First-principles data

Te₂MoO₉ (Cmmm, No. 65); PET-OMat-S (machine-learned potential) (remark: without LO-TO splitting); highest optical phonon frequency at Γ 849 cm-1